DFT results

Q: What does HISS give for NbMo2 (space group P4/mmm) (remark: doubtful)?
A: The mean density of states in a window of roughly ±0.2 eV centred on EF is 0.347 states/eV per atom.